Computed values

Within r2SCAN, PdP2 in C2/c is found to have an average volume per atom of 16.8 A^3/atom.